{"formula": "ordered Mg2PtIn0.5Al0.5", "sg": "No. 187", "case": "indium-site cadmium (Cd_In), site fraction 1/4", "xc": "vdW-DF", "average DOS within approximately ±0.4 eV of the Fermi level [states/eV per atom]": 0.324}
{"formula": "Cr3Si-type Nb3Al", "xc": "PBEsol+DMFT", "largest screened d-shell local moment in the paramagnetic phase [μ_B]": 0.192, "largest equal-time local magnetic moment of any d shell [μ_B]": 1.744}
{"formula": "Y3AuZn2", "sg": "P4/mmm", "xc": "PET-OMat-S (machine-learned potential)", "E_f [eV/atom]": -0.55}
{"formula": "MoPt4 (110) surface", "sg": "No. 139", "case": "7.7 Å thin film", "xc": "PBEsol", "surface energy [J/m²]": 2.53}
{"formula": "NbFeS5", "sg": "No. 11", "xc": "HSEsol", "remark": "doubtful: the cell's symmetry or starting geometry may have kept it from a lower structure", "magnetic moment per atom [μB per atom]": 0.17}
{"formula": "Mg3ZnAl (110) surface", "sg": "No. 12", "case": "4.2 Å thin film", "xc": "HSE06", "theoretical electronic band gap [eV]": 0.00}
{"formula": "Ba2IrZnN", "sg": "P4/mmm", "case": "Cu substituting for Zn, 25% Cu", "xc": "PBEsol", "average DOS within approximately ±0.4 eV of the Fermi level [states/eV per atom]": 0.484}
{"formula": "rhombohedral perovskite LaAlO3", "xc": "B1WC", "theoretical maximum bandgap in the neighbourhood of the Fermi energy [eV]": 5.167, "theoretical gap between the highest occupied and lowest unoccupied levels [eV]": 5.167, "measured": "band gap = 5.6 eV (perovskite)"}
{"formula": "FrAgS (010) surface", "sg": "No. 63", "case": "13.7 Å thin film", "xc": "HSE06", "electron affinity χ [eV]": 1.89}
{"formula": "ordered PbS0.4Se0.4Te0.2", "sg": "No. 8", "case": "neutral vacant selenium site (Vac_Se) (site 2 of 2), 30-atom host supercell, chemical potentials taken from the elemental phases", "xc": "r²SCAN", "defect formation energy [eV]": 2.48}
{"formula": "SrNiF6 (11-20) surface", "sg": "No. 166", "case": "7.1 Å thin film", "xc": "r2SCAN-L", "remark": "doubtful: it includes the strain energy of another functional's geometry", "surface energy [J/m²]": 0.27}
{"formula": "AlGaTe5", "sg": "No. 1", "xc": "r2SCAN+D3(BJ)", "energy of mixing ΔE_mix (reference states: Al2Te5 and Ga2Te5, both in space group C2/m) [meV per atom]": 1.112}
{"formula": "ZrBrCl", "case": "neutral vacant zirconium site (Vac_Zr) in a sheet, 36-atom simulation cell", "xc": "PBEsol", "IP [eV]": 4.55}
{"formula": "ZnIn2TiO6", "sg": "No. 146", "xc": "HSE12", "theoretical maximum bandgap in the neighbourhood of the Fermi energy [eV]": 4.494, "theoretical gap between the highest occupied and lowest unoccupied levels [eV]": 4.494}
{"formula": "K3MnH5", "sg": "I4/mcm", "case": "neutral K vacancy (10-fold site), 36-atom cell, from the pure elements", "xc": "r²SCAN", "remark": "not the ground state", "defect formation energy [eV]": 2.59}
{"formula": "Y6CuBi2", "sg": "No. 157", "case": "neutral copper on the yttrium site (Cu_Y) (14-fold site), 27-atom simulation cell", "xc": "r²SCAN", "spin polarization around the Fermi energy [%]": 2.50, "highest spin moment of any atom [μ_B]": 0.580}